Calculated properties

Formula & Symmetry & System & Method & Remark & Calculated energy gap [eV] & experiment \\
\hline
Mn2CoAl & P4mm & (110) surface, 6.0 Å film & HSE06 & - & 0.00 & - \\
CoPtCu & No. 107 & (110) surface, d$_{slab}$ = 11.3 Å & HSE06 & - & 0.00 & - \\
La$_2$Pd$_6$In & No. 164 & - & SG4 & - & 0.00 & - \\
CsRbIn2O2 & P1 & - & SOGGA & - & 0.67 & - \\
Ca$_3$AuIn$_3$Ge$_2$ & No. 189 & - & HSE06 & - & 0.00 & - \\
Ta$_2$Re$_2$W$_3$ & No. 8 & - & r²SCAN & - & 0.00 & - \\
Au$_3$Cu$_2$ & No. 12 & (001) surface, d$_{slab}$ = 13.4 Å & HSE06 & - & 0.00 & - \\
SrVO$_3$ & No. 11 & (010) surface, d$_{slab}$ = 7.9 Å & HSEsol & - & 2.93 & - \\
In$_2$Te$_5$(II) & No. 15 & - & HSE12 & - & 1.22 & - \\
Y$_3$Co & No. 62 & (001) surface, d$_{slab}$ = 15.4 Å & HSE06 & - & 0.00 & bulk Y3Co (Pnma): band gap = 0 eV (a metal, no gap) \\
TiTe & No. 62 & (010) surface, d$_{slab}$ = 11.0 Å & LDA & - & 0.00 & - \\
InGa$_2$Sb$_3$ & No. 36 & (110) surface, d$_{slab}$ = 4.3 Å & HISS+SOC & - & 2.02 & - \\
CaSb$_2$O$_4$ & No. 12 & - & DSH & - & 3.87 & - \\
K$_2$TlCl$_3$ & No. 71 & - & HISS & - & 5.24 & - \\
Co$_2$Ni$_4$Al$_9$ & No. 146 & - & r²SCAN & - & 0.00 & - \\
AlCu & - & (010) film, about 8 Å thick (on the ordered crystal's own axes), with Ti for the outermost Al & HISS & - & 0.00 & - \\
SrAg4Ge2 & Cmmm & (100) surface, 4.4 Å film & HSE06 & - & 0.00 & - \\
CuAgZnSiS$_2$Te$_2$ & No. 5 & - & N12 & - & 0.21 & - \\
Y$_3$Ga & No. 65 & - & HSE06 & - & 0.00 & - \\
TiPdNiAu & No. 119 & (100) surface, d$_{slab}$ = 9.6 Å & HSE06 & - & 0.00 & - \\
BaPd$_2$P$_4$ & No. 139 & (100) surface, d$_{slab}$ = 6.8 Å & rVV10 & - & 0.00 & - \\
LaPo & No. 225 & - & BEEF-vdW & - & 0.00 & - \\
Tl$_2$MnSnTe$_4$ & No. 121 & - & HSE06 & not the ground state & 0.98 & - \\
V$_2$Pd$_5$ & No. 15 & (001) surface, d$_{slab}$ = 10.5 Å & HSE06 & - & 0.00 & - \\